DFT results

Formula, Space group, Theory, Result
GaSbSeS2, Cmc21, "r2SCAN, static, by perturbation theory", zero-frequency second-order non-linear optical coefficient d of the powder 29.72 pm/V; largest static nonlinear optical coefficient d for parallel polarisations 42.40 pm/V
CsLiBe2I3BrCl2, P1, "r2SCAN, static, by perturbation theory", "zero-frequency second-order non-linear optical coefficient d of the powder 1.88 pm/V; zero-frequency NLO coefficient d for co-polarized fields, maximized over direction 3.94 pm/V"